Simulation summary

SrBr2·2H2O (C2/m) | r2SCAN+rVV10 shifted to the HSE06 gap | n (E ∥ b, λ = 589 nm) 1.60 | refractive index at 589 nm for light polarized at 39° to a 1.61 | n at 589 nm along the indicatrix axis 47° from the crystallographic c axis 1.69